[HSE06 on r2SCAN geometries] amorphous InGaZnO4 quenched at 3 K/ps, Ga atom (bonded to 5 O; 2.96 Å from the defect) at an O vacancy (charge +2; the missing O was bonded to 3 In; nearest metals In at 1.9 Å, In at 2.3 Å, In at 2.3 Å, Ga at 3.0 Å and Ga at 3.5 Å) (remark: such values missed their lab check; a learned potential made the glass): NQCC C_Q for Ga-71 = 11.0 MHz